We ran PBEsol on tetragonal SrTiO3 (space group P4mm, #99) and found that its lowest ω_opt(Γ) (< 0 if imaginary) is -34.09 cm⁻¹.